1. monoclinic BaPI (#9): GLLB-SC electron effective mass m* 0.20 m0
2. hexagonal ordered Na0.5Li0.5S (#194), +0.75% biaxial strain in the (0001) plane: r2SCAN electron effective mass m* 0.44 m0
3. monoclinic GeO2 (#15): PBE electron effective mass m* 0.48 m0
4. tetragonal GaAl2Sb3 (gallium aluminum antimonide) (#119), -1% uniaxial strain along [001]: PBEsol electron effective mass m* 0.08 m0